Simulation summary

Compound & Space group & System & Theory & Remark & Result \\
\hline
C & Fd-3m & In on C's site, charge 0, spin 1/2, about C3v symmetry, nucleus: C with 3 C at 1.49 Å and 1 In at 1.95 Å, with the most spin & PBEsol on HSE06 geometries & - & carbon-13 contact hyperfine coupling 31.1 MHz; dipolar part of the ¹³C hyperfine interaction, (A∥ − A$_{iso}$)/2 41.9 MHz; net unpaired spin inside the atomic Voronoi polyhedron 0.338 electrons \\
4H-SiC & - & substitutional vanadium on the Si site next to substitutional Sc on the Si site, 4H polytype, charge +1, spin 1/2, on the quasi-cubic site of Si and the quasi-cubic site of Si, about C1 symmetry, nucleus: C with 3 Si at 1.86 to 1.88 Å and 1 Sc at 2.17 Å, with the most spin & r²SCAN on HSE06 geometries & in a test radical the isotropic part was over 25% off the all-electron value & carbon-13 contact hyperfine coupling 88.6 MHz; dipolar part of the ¹³C hyperfine interaction, (A∥ − A$_{iso}$)/2 50.0 MHz \\